With GGA-PBEsol, we obtain for In3GaBi4 (space group I-42m) a formation energy of 0.01 eV per atom.

Calculations on Ga6P5As (space group C2) with GGA-PBE yield a formation energy of -0.41 eV per atom.

Calculations on Si$_{3}$Ge$_{3}$N$_{8}$ (space group C2) with PET-OMat-S (machine-learned potential) yield a formation energy of -0.56 eV per atom.

With PET-OMat-S (machine-learned potential), we obtain for HfZrTiN3 (space group I4mm) a formation energy of -1.78 eV per atom.

Calculations on La$_{2}$AuCuSe$_{4}$ (space group Pma2) with GGA-PBEsol yield a formation energy of -1.30 eV per atom.

Calculations on a two-dimensional structure of Hf$_{2}$Pt$_{2}$Se$_{3}$S$_{5}$ with PW91 (remark: doubtful: it includes the strain energy of another functional's geometry) yield a formation energy of -0.93 eV per atom.

Calculations on InGa2Al2As5 (space group R3m) with GGA-PBEsol yield a formation energy of -0.32 eV per atom.

Calculations on Zn$_{8}$S$_{4}$Se$_{3}$Te (space group Pm) with GGA-PBE yield a formation energy of -0.70 eV per atom.